DFT results

Q: What does RPA@r2SCAN give for NbWHfC3 (space group P3m1, #156)?
A: The energy of formation is 0.1 eV/atom.

Q: What does optPBE-vdW give for Hf2V3Mn (space group R-3m, #166)?
A: The energy of formation is -0.2 eV/atom.

Q: What does MACE-MPA-0 (machine-learned potential) give for Zn3Al2Te6 (space group R3, #146)?
A: The energy of formation is -0.5 eV/atom.

Q: What does r2SCAN+rVV10 give for PbSc2HfO6 (space group R3, #146)?
A: The energy of formation is -3.3 eV/atom.